Simulation summary

r2SCAN, intrinsic part, bands filled at 300 K run on Hf4CO [P2/m] finished: spin Hall conductivity in r2SCAN = -230 ħ/e S/cm, spin Hall conductivity in r2SCAN with the spin along its own flow = 185 ħ/e S/cm
r2SCAN run on TiMo2B2 [P4/mbm] finished: volume = 11.2 Å³/atom